Simulation summary

Crystal, Symmetry, Case, Theory, Remark, Result
amorphous HfO2 with a surface OH density of 6.7 nm⁻², -, "surface Hf atom (bonded to 6 O, and to Cl of the adsorbate; 3.3 Å below the adsorbate-free surface's top heavy atom) beside intact adsorbed BCl3, surface coverage 0.84 nm⁻²", PBEsol ΔSCF on r2SCAN+rVV10 geometries, "its lab check passed, but had no case like this; one small patch, and a learned potential made the glass; its calibration, in a metal, may not carry over; a bond of the surface opens; less sure for a transition metal in a compound", "Hf 4f7/2 core-level binding energy (CLBE, from the surface's pre-adsorption vacuum level, aligned to one measured peak) 20.53 eV"
ordered Hf0.5Zr0.5O2, "Pc, #7", "nitrogen on the oxygen site, polar orthorhombic phase, Hf and Zr in alternate (001) planes, charge 0, spin 1/2, on the O site with 2 Hf and 1 Zr at a mean 2.11 Å, about C1 symmetry, nucleus: Zr with 6 O at 2.04 to 2.29 Å and 1 N at 2.20 Å, 2.2 Å from the atom with the most spin", DD-PBE0 on HSE06 geometries, this charge is never the stable one, ⁹¹Zr quadrupole coupling constant CQ 15.5 MHz; net unpaired spin inside the atomic Voronoi polyhedron -0.006 electrons
amorphous Ga-Zn-O with Ga:Zn = 1:5, -, "Zn atom (bonded to 4 O at 1.96 to 2.03 Å) (the lower in coupling of 2 such), pristine, quenched model 1", LAK on r2SCAN geometries, such values missed their lab check; a learned potential made the glass, zinc-67 quadrupolar coupling C_Q -17.6 MHz
the reaction CH3C(O)O* + O* → CH2C(O)O* + OH* on Mo(110), -, -, optB88-vdW//rev-vdW-DF2, not checked against measurements, ΔrE for separately adsorbed species 0.92 eV
InP, -, "oxygen on the phosphorus site, lowest-energy structure taken separately for each charge", DFT (r2SCAN), -, "Ω_rel at q = 0 -19.0 Å^3; slope of the defect formation energy versus biaxial strain in the (001) plane (tensile positive) for charge state 0 73 meV/%; ∂E_form/∂ε for [110] uniaxial loading with free lateral relaxation, tensile strain positive, charge 0 36 meV/%"
InSb, -, "phosphorus interstitial, chemical potentials referenced to the elemental phases", hybrid DFT (HSE06), an unsure finite-size correction; a lower state may be missing; not checked against measurements, defect formation energy with EF halfway between the VBM and CBM 2.21 eV; stable charge state q at midgap EF 1 e; formation energy E_f of the defect with charge +1 for a Fermi level at the top of the valence band 2.03 eV
"ZrO2, tetragonal, S.G. P42/nmc", -, "+3% biaxial strain relative to the polar phase's (101) plane, lowest-energy orientation for this phase", DFT-PBEsol, "the same calculation in r2SCAN+rVV10 missed its lab check; the tetragonal cell is distorted, and is tetragonal only on average", "direction-averaged clamped-strain static permittivity 29.4; static permittivity normal to the film at fixed strain, with its fourfold axis at about 45° to the film's normal 25.9; lowest principal static dielectric constant at constant strain 20.3; intermediate principal static κ at fixed strain 32.5; largest principal static dielectric constant at fixed strain 35.3"
"Sr-doped m-HfO2 (P21/c), 6.25 cat% Sr, with 3.12% compensating O vacancies", -, "coherent with the (001) plane of the polar phase at 0% biaxial strain, in its own most stable orientation, one SQS supercell (Hf30Sr2O62)", r2SCAN+rVV10, -, monoclinic angle β 97.7 deg; volume per cation 34.61 Å^3; mean in-plane stress (tensile positive) -0.9 GPa
melt-quenched amorphous InGaZnO4 (quench rate 3 K/ps), -, "O atom (bonded to 2 In, 1 Ga and 1 Zn at 1.84 to 2.34 Å), pristine, quenched model 4", LAK on r2SCAN geometries, "such values missed their lab check; a learned potential made the glass; the sign means little, as η is near 1", oxygen-17 quadrupolar coupling C_Q -2.13 MHz
Si2H6* + Br* -> SiH3SiH2* + HBr* step on the Si-terminated C54-TiSi2(111) slab, -, -, RPBE//rev-vdW-DF2, -, "ETS − EIS, with the reactants adsorbed separately as the initial state 1.03 eV"
dissociative ionization of gaseous OsO3F into OsO3 + F⁺ + 2 e⁻ by electron impact, -, -, B2GP-PLYP-D3(BJ)//ωB97X-D3(BJ), not checked against measurements, reaction threshold energy from thermochemistry at 0 K 19.84 eV
CF over Ir(111) partly covered by a (2×2) O adlayer of one-quarter monolayer in fcc threefold hollows, -, "non-dissociative adsorption, θ = 0.98 nm⁻²", r2SCAN+rVV10, "at best metastable, as a reacted form is lower in r2SCAN+rVV10; a bond of the surface opens", shortest C(adsorbate)-Ir(surface) bond length 1.96 Å; shortest C(adsorbate)-O(surface) bond length 1.25 Å; largest change in carbon-fluorine bond length on adsorption 0.047 Å